r2SCAN+rVV10 gives initially bare 4H-SiC(112̄0) after adsorption of 3.7 H per nm² (1.07 nm² surface cell) (remark: from a provisional projection) a ⟨ICOHP⟩ of intact Si–C back bonds, before modification, surface Si sites taking up 1 added H of -8.46 eV and an ICOHP_avg,after of retained Si–C back bonds for surface Si coordinated by 1 added H of -7.00 eV.